Calculated properties

r²SCAN run on Y2Cu4AuGa3 (space group P-4m2) finished: average atomic basin volume of yttrium from Bader analysis = 15.9 Å^3, average atomic basin volume of copper from Bader analysis = 16.0 Å^3, average atomic basin volume of gold from Bader analysis = 23.4 Å^3, average atomic basin volume of gallium from Bader analysis = 17.5 Å^3
r²SCAN run on BiInRuO6 (space group P-31c) finished: inverse volume compressibility = 103 GPa
r²SCAN run on Cs2Pb3F8 (space group C2/m) finished: volume = 25.3 Å3/atom
r²SCAN+rVV10 run on C7H10O4S2 (space group Cc) finished: C 2p orbital occupancy per atom = 2.7, occupied C 2p band center relative to the valence band maximum = -5.41 eV, H 1s orbital occupancy per atom = 0.6, occupied H 1s band center relative to the valence band maximum = -5.27 eV, O 2p orbital occupancy per atom = 4.5, occupied O 2p band center relative to the valence band maximum = -3.76 eV
r²SCAN run on Ti4Zn2N (space group Fd-3m) finished: λ_dip (reflectance) = 630 nm, reflectivity at the dip = 50 %
r²SCAN+U run on Pb3PuO6 (space group R-3) finished: volume = 17.2 Å3/atom
r²SCAN+U run on FeCr2IrO8 (space group Cmmm) finished: R(450 nm) = 20 %, R(550 nm) = 19 %, R(633 nm) = 24 %, R(650 nm) = 24 %
r²SCAN run on Ca2ZnSn (space group Fm-3m) finished: volume = 26.5 Å3/atom
r²SCAN run on RhGeO4 (space group I41md) finished: O 2p orbital occupancy per atom = 4.9, normalized first moment of the occupied O 2p projected density of states about E_F = -4.08 eV
r²SCAN+rVV10 run on Cs2PdPt2S4 (space group Fmmm) finished: average atomic basin volume of cesium from Bader analysis = 35.6 Å^3, average atomic basin volume of palladium from Bader analysis = 18.6 Å^3, average atomic basin volume of platinum from Bader analysis = 21.2 Å^3, average atomic basin volume of sulfur from Bader analysis = 25.7 Å^3
r²SCAN run on PdZnInGa (space group Cm) finished: hyperbolic bandwidth = 0.00 eV, ⟨ε_2^inter⟩ (800–2500 nm) = 32
r²SCAN run on Na2ScOsO6 (space group C2/m) finished: density of states at the Fermi energy including spin-orbit interaction = 0.28 per eV per atom, cohesive energy with SOC = 5.17 eV per atom